hybrid DFT (HSE06) predicts that an O vacancy with added H near the interface of Al2O3 on Al0.25Ga0.75N(0001) (0.8 Å into the amorphous Al2O3 from interface 1, the Ga face, (0001), of Al0.25Ga0.75N against Al2O3) (remark: one site in one model; not checked against measurements) has an E_b (>0 bound) vs. interstitial H at 4.8 Å in a-Al2O3, E_F = E_CBM(Al0.25Ga0.75N) of -0.08 eV.